Computed values

Crystal & Symmetry & Theory & Result \\
\hline
Ba₂PtF₆ & Cmce & r²SCAN & shortest Pt–F distance 1.98 Å; shortest Ba–F distance 2.65 Å \\
Ce₃ScHf₂P₆ & C2/m & r²SCAN & shortest Hf–P distance 2.67 Å; shortest Sc–P distance 2.69 Å; shortest Ce–P distance 2.88 Å \\
V6FeRu & Cmmm & r²SCAN & first-neighbor distance r(V–V) 2.53 Å; shortest V–Fe distance 2.54 Å; shortest V–Ru distance 2.55 Å \\
ZnSc₄Se₂S & P2/m & r²SCAN & shortest Zn–Sc distance 2.63 Å; shortest Sc–S distance 2.64 Å; shortest Sc–Se distance 2.73 Å \\
LaMg₂Pd & Cmcm & r²SCAN & shortest Mg–Pd distance 2.81 Å; shortest La–Pd distance 2.95 Å \\
Au₄In₃Sn₃ & P3m1 & r²SCAN & shortest Au–In distance 2.78 Å; shortest Au–Sn distance 2.79 Å \\
Fe₈Al₂Si & C2/m & r²SCAN & first-neighbor distance r(Fe–Fe) 2.40 Å; shortest Fe–Si distance 2.46 Å; shortest Fe–Al distance 2.50 Å \\
Ba₃CeTh₂As₆ & C2/m & r2SCAN+rVV10 & shortest Ce–As distance 2.97 Å; shortest Th–As distance 3.00 Å; shortest Ba–As distance 3.32 Å \\
AgCoF₄ & P1̄ & r2SCAN+U & shortest Co–F distance 1.80 Å; shortest Ag–F distance 2.27 Å \\
BaLaIn & P4/nmm & r²SCAN & shortest La–In distance 3.37 Å; shortest Ba–In distance 3.71 Å \\
MgPtAgIn & F4̄3m & r²SCAN & shortest Mg–Ag distance 2.83 Å; shortest Mg–Pt distance 2.83 Å; shortest Pt–In distance 2.83 Å \\
Ba₂Pd₄PtSb₃ & P4̄m2 & r²SCAN & shortest Pd–Sb distance 2.68 Å; shortest Pd–Pt distance 2.70 Å; shortest Ba–Pt distance 3.50 Å \\
C₁₆H₁₂CoN₂O₄ & Cc & r2SCAN+rVV10 & shortest H–C distance 1.08 Å; shortest C–O distance 1.24 Å; first-neighbor distance r(C–C) 1.34 Å; shortest N–C distance 1.34 Å; shortest Co–O distance 1.94 Å \\
NiV3(PO4)6 & P1 & r2SCAN+U & shortest P–O distance 1.48 Å; shortest V–O distance 1.80 Å; shortest Ni–O distance 1.89 Å \\
TiZn₂Ge & P4/mmm & r²SCAN & shortest Ti–Ge distance 2.70 Å; first-neighbor distance r(Zn–Zn) 2.70 Å \\
Ba₂InO & Cmcm & r2SCAN+rVV10 & shortest Ba–O distance 2.63 Å; first-neighbor distance r(In–In) 3.19 Å \\
Mn₂Pd₅Cu & I4/mmm & r²SCAN & shortest Mn–Pd distance 2.72 Å; shortest Pd–Cu distance 2.72 Å; first-neighbor distance r(Pd–Pd) 2.72 Å \\
SrPtP & Pmc2₁ & r²SCAN & shortest Pt–P distance 2.29 Å; shortest Sr–P distance 3.12 Å; shortest Sr–Pt distance 3.13 Å \\
Sc₃RhPdPtGa₃ & P6̄ & r²SCAN & shortest Rh–Ga distance 2.59 Å; shortest Pd–Ga distance 2.66 Å; shortest Pt–Ga distance 2.69 Å; shortest Sc–Pt distance 2.78 Å \\
La₃Ag₃Al & C2/m & r²SCAN & shortest Ag–Al distance 2.62 Å; first-neighbor distance r(Ag–Ag) 2.86 Å; shortest La–Ag distance 3.22 Å \\
Ca₂AsCl & C2/c & r2SCAN+rVV10 & shortest Ca–As distance 2.86 Å; shortest Ca–Cl distance 2.97 Å \\
C12H15ClO3S & C2 & r2SCAN+rVV10 & shortest C–H distance 1.08 Å; first-neighbor distance r(C–C) 1.39 Å; shortest C–O distance 1.41 Å; shortest O–S distance 1.49 Å; shortest C–Cl distance 1.80 Å \\
Rb₂NaPuBr₅ & Cmc2₁ & r2SCAN+U & shortest Na–Br distance 2.75 Å; shortest Pu–Br distance 3.02 Å; shortest Rb–Br distance 3.37 Å \\
GeH₂SI₂ & Cmc2₁ & r2SCAN+rVV10 & shortest H–S distance 1.36 Å; shortest Ge–S distance 2.65 Å; shortest Ge–I distance 2.76 Å \\